Q: What does PBE0-D3(BJ)//ωB97X-D3(BJ) give for the gas-phase dissociative ionization e⁻ + Ge(NMe2)4 → Ge(NMe2)3 + NMe2⁺ (rearranged) + 2 e⁻ (remark: not checked against measurements)?
A: The thermochemical threshold Eth(0 K) is 8.79 eV.

Task: estimate the ωB97M-V//ωB97X-D3(BJ) result for the OAc⁻ + Y(OAc)2 fragmentation channel in DEA to gaseous Y(OAc)3 (remark: not checked against measurements).
Answer: thermochemical threshold Eth(0 K) 3.03 eV

Q: What does ωB97M-V//ωB97X-D3(BJ) give for the gas-phase dissociative ionization e⁻ + FeCpEt(CO)2 → FeEt(CO)2 + Cp⁺ + 2 e⁻ (remark: not checked against measurements)?
A: The thermochemical threshold Eth(0 K) is 11.56 eV.

Task: estimate the CCSD(T)//ωB97X-D3(BJ) result for the gas-phase dissociative electron attachment e⁻ + SiMe2F(NHSiMe3) → SiMe2F⁻ + NHSiMe3 (remark: not checked against measurements).
Answer: thermochemical threshold Eth(0 K) 4.03 eV

Q: What does B2GP-PLYP-D3(BJ)//ωB97X-D3(BJ) give for the gas-phase dissociative ionization e⁻ + AsH2(NiPr2) → AsH2⁺ + NiPr2 + 2 e⁻ (remark: not checked against measurements)?
A: The thermochemical threshold Eth(0 K) is 11.54 eV.

Q: What does CCSD(T)//ωB97X-D3(BJ) give for the gas-phase dissociative electron attachment e⁻ + CrO2H(OiPr) → CrO2H + OiPr⁻ (remark: not checked against measurements; some of this molecule's thresholds have a large triples correction)?
A: The thermochemical threshold Eth(0 K) is 2.38 eV.

Q: What does PBE0-D3(BJ)//ωB97X-D3(BJ) give for the gas-phase ion-pair formation e⁻ + GaCl2(iPr-amd) → GaCl2⁻ + iPr-amd⁺ (rearranged) + e⁻ (iPr-amd: N,N'-diisopropylacetamidinato) (remark: not checked against measurements)?
A: The thermochemical threshold Eth(0 K) is 6.77 eV.

Task: estimate the PBE0-D3(BJ)//ωB97X-D3(BJ) result for the gas-phase dissociative electron attachment e⁻ + Co(CO)(NO)(py) → Co(CO)(py) + NO⁻ (py: pyridine) (remark: not checked against measurements).
Answer: thermochemical threshold Eth(0 K) 1.61 eV

Task: estimate the PBE0-D3(BJ)//ωB97X-D3(BJ) result for the gas-phase dissociative ionization e⁻ + CoCp(chd) → CoCp⁺ + chd + 2 e⁻ (chd: 1,3-cyclohexadiene) (remark: not checked against measurements; the double hybrid and the other functionals disagree).
Answer: thermochemical threshold Eth(0 K) 9.02 eV

Task: estimate the CCSD(T)//ωB97X-D3(BJ) result for the gas-phase ion-pair formation e⁻ + GeMe2(tBu) → GeMe2⁻ + tBu⁺ + e⁻ (remark: not checked against measurements).
Answer: thermochemical threshold Eth(0 K) 8.07 eV

Task: estimate the CCSD(T)//ωB97X-D3(BJ) result for the gas-phase dissociative ionization e⁻ + TiF4(CO) → TiF3(CO) + F⁺ + 2 e⁻ (remark: not checked against measurements).
Answer: thermochemical threshold Eth(0 K) 22.94 eV

Task: estimate the r2SCAN-D4//ωB97X-D3(BJ) result for the gas-phase dissociative ionization e⁻ + HfF(NMe2)3 → HfF(NMe2)2 + NMe2⁺ (rearranged) + 2 e⁻ (remark: not checked against measurements).
Answer: thermochemical threshold Eth(0 K) 9.82 eV